Calculated properties

| Crystal | Symmetry | Case | Method | Calculated widest gap near the Fermi level [eV] | Calculated gap between filled and empty levels [eV] | Net spin moment of the cell [μB] | Largest spin moment on one atom [μB] |
|---|---|---|---|---|---|---|---|
| Li3NpO4 | Fmmm | Mg substituting for Li (site 1 of 3), 1 in 12 | HISS | 1.579 | 1.579 | 9 | 2.346 |